With DFT-r2SCAN, we obtain for Sc2SSe2 (Immm) (at 3 GPa) a longest distance from Sc to its first shell of neighbours of 2.675 Å and a change in volume of -4.927 %.
Calculations on rhombohedral bismuth ferrite (biaxially strained by -2% in the (10-10) plane) with PBEsol+DMFT yield a largest lasting moment of a d shell in the paramagnet of 4.678 μB and a largest instantaneous moment of a d shell of 4.707 μB.
With DFT-PBEsol, we obtain for YAs2P (Pm) a density of states within about 0.2 eV of the Fermi level of 0.102 states/eV per atom.
Calculations on brownmillerite Sr2In2O5 (Ima2) (-2.4% biaxial strain in the (100) plane) with DFT-r2SCAN yield a calculated band gap of 1.33 eV.
With DFT-PBEsol, we obtain for Pt5ScSi (P4/mmm) a bulk modulus of 229 GPa.
With DFT-HSE06, we obtain for LuY3Mg2 (P4/mmm) (remark: without LO-TO splitting) a highest zone-center phonon frequency of 220 cm⁻¹.
With DFT-r2SCAN, we obtain for Cs2CdGeCl6 (Fm-3m) (remark: without LO-TO splitting) a highest zone-center phonon frequency of 269 cm⁻¹.
With DFT-PBEsol, we obtain for RbCs2Br3 (P-3m1) a formation energy of -1.89 eV per atom.
Calculations on Na2CaHfTe4 (P2/m) (-2.4% biaxial strain in the (001) plane, other dimensions held) with rev-vdW-DF2 yield an energy relative to the unstrained cell of 9.524 meV/atom and a mean in-plane stress, positive in tension of -2.174 GPa.
With DFT-r2SCAN, we obtain for TiSc2Mg (P4/mmm) a formation energy of 0.00 eV per atom.
With HISS, we obtain for AlCuPtAg (Pmmm) a volume of 14.5 Å³ per atom.
With r²SCAN+rVV10, we obtain for Au2Al2SeS3 (P1) a calculated band gap of 1.04 eV.
Calculations on Al6CuZnBa2 (R-3m) with DFT-r2SCAN yield a formation energy of -0.12 eV per atom.
Calculations on Ta2SiC (R-3m) with DFT-r2SCAN yield a density of 11.93 g/cm³, a mean distance to the nearest neighbour of 2.318 Å, a lattice constant a of 3.136 Å, a lattice constant c of 19.70 Å and a mean distance from the Si site to its 12 nearest neighbours of 2.951 Å.
With HISS, we obtain for CrCu3Te4 (P-43m) a net magnetic moment of 0.15 μB per atom.
With DFT-HSE06, we obtain for NiNb2 (I4/mcm) (biaxially strained by +0.8% in the (100) plane) a density of states within about 0.2 eV of the Fermi level of 0.860 states/eV per atom, an energy relative to the unstrained cell of 1.622 meV/atom and a mean in-plane stress, positive in tension of 2.064 GPa.